compound  space group  theory  cohesion energy [eV per atom]  experiment
BeS  #166  AFQMC  4.433  BeS (F-43m): cohesive energy = 199.7 kcal/mol, or 4.33 eV per atom
wurtzite MgSe  #186  AFQMC  3.596  MgSe (phase not stated): cohesive energy = 662 kJ/mol (heats of formation)
ordered BaI1.5Br0.5  #115  AFQMC  3.764  -
BeCa3O4  #121  AFQMC  5.338  -
BaLiP  #187  AFQMC  3.389  -
AlKS2  #122  AFQMC  4.143  -
GaSb  -  AFQMC  3.118  cohesive energy = 587 kJ/mol (heats of formation)
BBaCdFO3  #174  AFQMC  5.288  -
PbS2  #58  AFQMC  3.420  -
Sr2SH2  I4/mmm  AFQMC  3.503  -
Al3C2GaO2  #42  AFQMC  5.551  -
B2PN  Amm2  AFQMC  5.351  -
Al2As3In2Sb  #38  AFQMC  3.385  -
B2AsP  Cm  AFQMC  4.918  -
AgAsCaO4  #82  AFQMC  4.451  -
LiNaO4SiSr  #82  AFQMC  5.357  -
BrClH4MgO2  #8  AFQMC  3.560  -
SiAsN  P213  AFQMC  4.079  -
CaSF6  C2  AFQMC  3.717  -
H2Li2OS  #31  AFQMC  3.572  -
cubic CaO3Si perovskite  #221  AFQMC  6.092  -
BCuO2  #15  AFQMC  5.491  -
Sr2STe  R-3m  AFQMC  4.388  -
AlAs  -  AFQMC  3.886  cohesive energy = 3.879 eV per atom
NOP  #9  AFQMC  4.927  -
BiITe  #156  AFQMC  2.516  -
AgKH2  R3m  AFQMC  1.829  -
NaS  #2  AFQMC  3.041  -
AlO2Rb  #122  AFQMC  5.306  -
BiGaO3  Cm  AFQMC  4.454  -
S  #20  AFQMC  2.942  S (Fddd): cohesive energy = 2.85 eV per atom (0 K)
BrC2LiN2  #12  AFQMC  4.511  -